Simulation summary

We ran GGA-PBE on AgSb3 (Pm-3m, #221) (remark: doubtful: the cell and its end members may not have kept one structure) and found that its mixing enthalpy (reference states: Ag and Sb, both in space group Fm-3m) is 46.87 meV per atom.